{"compound": "amorphous SiO2 with 4.1 OH per nm²", "system": "reaction O-H* + AlMe2(OiPr) → O-AlMe(OiPr)* + CH4 (AlMe2(OiPr) = isopropoxodimethylaluminium) at a full inhibitor layer of bis(dimethylamino)dimethylsilane (bound by SiMe2(NMe2)2 + H* → SiC4H12N* + C2H7N; 2.1 per nm²), less one molecule per cell,, 1.45 nm² cell, gas at 10 Pa", "method": "transition-state theory on r2SCAN+rVV10", "remark": "not checked against measurements; one patch of a glass that a learned potential made; the reference layer relaxed to a lower form; the slab has a lower form; with estimated vibrations", "base-10 logarithm of the per-site net rate in s⁻¹ at 150 °C, assuming no competing reactions": -1.7, "base-10 logarithm of the per-site net rate in s⁻¹ at 250 °C, assuming no competing reactions": 0.5, "base-10 logarithm of the per-site net rate in s⁻¹ at 350 °C, assuming no competing reactions": 0.0}